1. 4H-silicon carbide [P63mc], substitutional Be on the Si site (BeSi), 4H polytype, hexagonal (h) Si site, charge -2, no free-carrier scattering, averaged over directions: PBEsol (partly with r2SCAN force constants) + T-matrix and Boltzmann transport (remark: the same calculation in r2SCAN missed its lab check on dopants that give free carriers; the defect's scattering is probably a little low; the change in the bonds probably reaches beyond the atoms calculated) defect density threshold for 10% suppression of κ_ph at T = 300 K 3.4e+19 cm^-3, defect density threshold for 50% suppression of κ_ph at T = 300 K 5.6e+20 cm^-3